Simulation summary

Our DFT code (PBEsol) run on MgO: MgO with 3 N added, in charge state +1, structure db6b38 finished: energy relative to the starting structure = 2.15 eV
VASP (PBE) run on gallium in silver at −1.2 GPa and 415 °C (remark: positive pressure is hydrostatic tension) finished: Eb(solute–vacancy) = 0.0802 eV, relaxation volume of the solute = -2.29 Å^3, activation energy Ea of the impurity diffusion coefficient = 1.40 eV, decimal logarithm of the solute diffusion coefficient in square centimetres per second = -12.34
r²SCAN+rVV10 run on RhTaO4 (I41md, tetragonal) finished: D_calc = 8.64 g/cm3, cohesive energy = 6.49 eV atom⁻¹
r2SCAN run on RaBa3O4 (I-43m) finished: net spin moment = 0.0 μB/atom
r2SCAN run on Cu2ScInO4 (P2/m) finished: ΔEf = -1.9 eV atom⁻¹
r2SCAN run on Li3AlTe3 (Pm, monoclinic) finished: net spin moment = 0.0 μB/atom
r²SCAN+rVV10 run on Sr2Br3Cl (Pn-3m) finished: ΔEf = -2.5 eV atom⁻¹
VASP (vdW-DF2) run on CHI2(CN) finished: lattice energy = 83.5 kJ mol⁻¹, molar volume (VM) = 90.2 cm³/mol
r2SCAN run on AcMg2Pd2 (I4/mmm) finished: V/N = 22 Å3/atom
HSE06 run on KZnP (P63/mmc) finished: calculated VBM–CBM gap = 1.8 eV
r2SCAN run on Co2PtCu (P4/nmm, tetragonal) (remark: the magnetic order is undecided) finished: net spin moment = 1.1 μB/atom
r²SCAN+rVV10 run on TlPb2O2Cl3 (C2/m, monoclinic) finished: lowest optical phonon frequency at Γ = 48 cm-1, highest zone-centre vibrational frequency including the LO shift = 614 cm-1
PBEsol barriers and modes in the five-frequency model run on antimony in silver at −1.4 GPa and 375 °C (remark: positive pressure is hydrostatic tension) finished: decimal logarithm of the solute diffusion coefficient in square centimetres per second = -15.01
HSE06 run on ordered Cd0.5Zn0.5S (I-42d, tetragonal) finished: calculated smallest valence-to-conduction band separation at the same k-point = 2.64 eV
r²SCAN+rVV10 run on ZnBeSe2 (I-42d, tetragonal) finished: V/N = 20 Å3/atom
vdW-DF-cx run on MgIn2O2Cl4 (C2/m, monoclinic) finished: ΔEf = -1.7 eV atom⁻¹
HSE06 run on Ca3Cu2P2S (R-3m) finished: calculated VBM–CBM gap = 0.6 eV
HSE06 run on KNbS2 (P63/mmc, hexagonal) finished: calculated smallest valence-to-conduction band separation at the same k-point = 1.54 eV
DD-r²SCANH with spin-orbit coupling run on actinium oxyfluoride (F-43m, cubic) finished: calculated VBM–CBM gap = 6.9 eV
r²SCAN+rVV10 run on ordered AuI0.5Cl0.5 (Cmme, orthorhombic) finished: ΔEf = -0.2 eV atom⁻¹
r²SCAN+rVV10 run on MgPdBi (F-43m, cubic), (1 1 0) face finished: specific surface energy = 1.0 J/m²
PBEsol run on Co2BeSi (Fm-3m) finished: ΔEf = -0.7 eV atom⁻¹
r2SCAN run on ZrVSi (I4/mmm, tetragonal) finished: D_calc = 5.73 g/cm3, formation energy with respect to competing phases = 13 meV per atom, cohesive energy = 5.81 eV atom⁻¹, density of states at the Fermi level = 0.42 per eV per atom
HSE06 run on LaLuSe2S (P21/m, monoclinic) finished: calculated smallest valence-to-conduction band separation at the same k-point = 2.51 eV
r²SCAN+rVV10 run on K3WP3 (P213, cubic) finished: D_calc = 3.12 g/cm3, formation energy with respect to competing phases = 405 meV per atom, cohesive energy = 3.25 eV atom⁻¹
r2SCAN run on Ru2VSi (P4/mmm) finished: V/N = 13 Å3/atom
PBEsol run on 1.4 um InP (dopant conc. 1.5E+16 cm-3) finished: formation energy with respect to the binary compounds = 0.0 meV per atom
r2SCAN run on Ti2Hg4N (P-3m1, trigonal), (0001) face finished: work function φ = 4.4 eV
HSE06 run on RbSb4O6I (P6/mmm, hexagonal) finished: calculated smallest valence-to-conduction band separation at the same k-point = 3.56 eV
r2SCAN run on layered LiRhO2 (R-3m, rhombohedral) finished: calculated smallest valence-to-conduction band separation at the same k-point = 1.88 eV
Our DFT code (PBE) run on NbC/(AlN)_9/GaN at ε = −0.5% with In in layer 4 of the channel (remark: planes in order from the GaN) finished: carrier density per unit area = 12.4 10¹²/cm², smallest buckling amplitude among the nitride planes = 0.59 Å, depth of the two-dimensional electron gas = 8.07 Å, sub-band splitting = 1.03 eV
DD-RSH-CAM with spin-orbit coupling run on SrCd2I6 (P-31m) finished: calculated VBM–CBM gap = 4.2 eV